reaction Al(C2H5)3* → Al(C2H5)2* + C2H5* on Al-terminated Al3Ti(110) whose surface already holds 2.9 N(CH3)2 per nm², A = 1.4 nm²
functional: harmonic transition-state theory on optB88-vdW//rev-vdW-DF2
remark: the same calculation in rev-vdW-DF2 missed its lab check on clean surfaces' barriers; it may split as it lands; may be too fast, as any rise to the separated fragments isn't counted
log10(k1/s⁻¹), forward step, T = 200 °C: 5.9
log10(k1/s⁻¹), forward step, T = 300 °C: 6.8
log10(k1/s⁻¹), forward step, T = 400 °C: 7.4

amorphous In-Ga oxide (In:Ga = 1:1), O atom (bonded to 3 Ga; 3.20 Å from the defect) at interstitial H (charge +1; as a hydroxyl; nearest metals Ga at 2.4 Å, Ga at 2.7 Å, In at 2.8 Å, In at 2.8 Å and In at 2.8 Å)
functional: LAK on r²SCAN geometries
remark: such values missed their lab check; a learned potential made the glass
¹⁷O quadrupolar coupling constant C_Q: 4.72 MHz

monoclinic zirconia, Ge_Zr-O_i, charge +1, spin 1/2, about C1 symmetry, nucleus: Zr with 8 O at 2.05 to 2.84 Å, 2.84 Å from the atom with the most spin
functional: HSE06
remark: the isotropic part is numerically unsure by about 3 MHz; the isotropic part lacks core polarization
smallest-magnitude principal value of the ⁹¹Zr hyperfine tensor: 3.25 MHz
intermediate-magnitude principal value of the ⁹¹Zr hyperfine tensor: 3.51 MHz
largest-magnitude principal value of the ⁹¹Zr hyperfine tensor: 3.95 MHz

polar orthorhombic HfO2 (space group 29) with cation-site Sr at 6.25% and compensating O vacancies on 3.12% of the O sublattice, (001) film under 0% biaxial strain, one quasirandom Hf30Sr2O62 supercell, lowest of the unconstrained polarization-reversal paths found, 32 f.u. reversed
functional: r²SCAN+rVV10
remark: not checked against measurements
polarisation switching barrier: 29.6 meV per formula unit